First-principles data

Task: estimate the DD-PBE0 on HSE06 geometries result for a substitutional nitrogen impurity at the oxygen site neighboring a substitutional magnesium impurity at the hafnium site (N_O–Mg_Hf) in monoclinic HfO2 (space group P21/c, no. 14) (charge 0, spin 1/2, on the O site with 3 Hf at a mean 2.08 Å, about C1 symmetry, nucleus: Hf with 6 O at 2.09 to 2.19 Å and 1 N at 2.21 Å, 2.21 Å from the atom with the most spin) (remark: the isotropic part lacks core polarization).
Answer: isotropic ¹⁷⁷Hf hyperfine coupling a -23.8 MHz and axial ¹⁷⁷Hf hyperfine coupling b (A∥ = a + 2b) -0.87 MHz